DFT results

wurtzite-derived BeSiN₂, (001) in-plane biaxial strain of +1.6% / EV93 / calculated direct band gap: 5.829 eV
trigonal Cl6 Cs1 In1 Pb1 [P312, no. 149] / PBEsol+D3(BJ) / calculated direct band gap: 3.587 eV